First-principles data

## SrMgCd5 (I-4m2)
r2SCAN+D4 results
average volume per atom: 23.4 A^3/atom

## Zn4Al (C2/m)
GGA-PBEsol results
room-temperature resistivity: 5.6 μΩ·cm

## Mg4CdZnO6 (P-3m1), -2.4% [0001] uniaxial strain
GGA-PBEsol results
strain-induced change in total energy: 5.099 meV atom⁻¹
uniaxial stress (tension positive): -6.515 GPa

## ordered Mg0.5Cd0.5Se0.25Te0.75 (Amm2)
r²SCAN results
average volume per atom: 32.7 A^3/atom

## ordered Sn0.4Ge0.6S0.4Se0.6 (R3m), under an applied pressure of 2 GPa
GGA-PBEsol results
remark: without LO-TO splitting
ω_max(Γ): 245 cm^-1

## Pt7Al (Fm-3m)
OFR2 results
enthalpy of formation: -0.34 eV/atom

## PdZnF4 (I-4)
PET-OMat-S (machine-learned potential) results
lowest Γ-point phonon frequency excluding acoustic modes (imaginary reported as negative): 104.5 cm^-1

## Ti3RuCN3 (Pmm2)
AM05 results
density of states within about 0.2 eV of the Fermi energy: 0.329 states/eV per atom

## TaAgInSn (Pmmm)
GGA-PBEsol results
lowest Γ-point phonon frequency excluding acoustic modes (imaginary reported as negative): 83.22 cm^-1

## VPtGa (F-43m)
r²SCAN results
average electron effective mass: 0.24 mₑ

## LaCoIn5 (P4/mmm)
optB86b-vdW results
density of states within about 0.2 eV of the Fermi energy: 0.429 states/eV per atom

## ZrAl3-type Pd3In
r²SCAN results
remark: doubtful: the average over energy may be far from the value at the Fermi level itself, and can even change the other way
density of states within about 0.2 eV of the Fermi energy: 0.309 states/eV per atom

## RhNiCuSn (F-43m), keeping the RhNiCuGa lattice
AM05 results
remark: doubtful
density of states within about 0.2 eV of the Fermi energy: 0.525 states/eV per atom
largest local magnetic moment (spin contribution): 0.000 μB

## Cs2SrHgCl6 (Fm-3m)
r2SCAN+D3(BJ) results
remark: doubtful: it includes the strain energy of another functional's geometry
enthalpy of formation: -2.08 eV/atom

## Al7P6As (R3m)
r²SCAN results
average electron effective mass: 0.32 mₑ

## B6NP5 (Pmm2)
HSE results
calculated smallest direct gap: 1.768 eV

## C (carbon) (Fd-3m), -1.2% [111] uniaxial strain
TPSS results
calculated smallest direct gap: 5.729 eV
experiment: unstrained C (diamond, Fd-3m): smallest direct gap = 7.02 eV (single crystal, 295 K, reflectance)

## Ga2BiSb (P-4m2)
r²SCAN results
maximum phonon frequency at Γ (simulation cell): 206.8 cm^-1
ΔE_mix vs. F-43m GaSb and F-43m GaBi: 7.173 meV atom⁻¹

## Cs2Na2HgAs2 (R-3m)
PET-OMat-S+D3(BJ) (machine-learned potential) results
average volume per atom: 37.3 A^3/atom

## AgPt3 (Pmmm)
r2SCAN+rVV10 results
remark: doubtful: it includes the strain energy of another functional's geometry
enthalpy of formation: 0.02 eV/atom

## Mg2Ga (P4/nmm), keeping the Mg2Si lattice
LDA results
density of states within about 0.2 eV of the Fermi energy: 0.379 states/eV per atom

## TiZnRhGa (I-4m2)
GGA-PBEsol results
remark: without LO-TO splitting
ω_max(Γ): 262 cm^-1

## CdAlPSe (R3m), keeping the ZnAlPSe lattice
HSE results
calculated smallest direct gap: 3.065 eV

## LaAgMg3In2 (P-4m2)
GGA-PBEsol results
longitudinal sound speed in the polycrystalline material: 4.215 km s⁻¹
vt (polycrystal): 2.461 km s⁻¹
Debye temperature from elastic constants: 280.2 K

## SrHfPdAs2 (I-4m2)
r2SCAN+rVV10 results
enthalpy of formation: -1.10 eV/atom

## Zr2IrPtCu2Al2 (P-4m2)
r2SCAN+SOC results
remark: doubtful: it includes the strain energy of another functional's geometry
enthalpy of formation: -0.75 eV/atom

## TiWVC3 (P3m1)
r²SCAN results
average volume per atom: 9.8 A^3/atom

## B2 AlIr (Pm-3m)
GGA-PBEsol results
density of states within about 0.4 eV of the Fermi energy: 0.344 states/eV per atom
shear modulus (VRH average): 113.0 GPa
Young's modulus (Voigt–Reuss–Hill average): 294.2 GPa
elastic constant C11: 360.6 GPa
elastic constant C12: 191.9 GPa
elastic constant C44: 137.4 GPa

## CaBi2O6 (P-31m)
r²SCAN results
calculated density: 6.938 g/cm3
mean nearest-neighbour distance: 2.145 Å
unit-cell edge length a: 5.534 Å
unit-cell edge length c: 5.000 Å
average nearest-neighbor distance at the 6-coordinate Ca site: 2.410 Å

## AuCuAl2Se4 (I-4), +1.12% shear strain between [100] and [001]
r2SCAN0 results
calculated smallest direct gap: 2.658 eV

## La2AuCuGe2 (P-6m2)
HISS+SOC results
calculated bandgap energy: 0.00 eV

## RhNiSi4 (R-3m)
PET-OMat-S (machine-learned potential) results
average volume per atom: 14.3 A^3/atom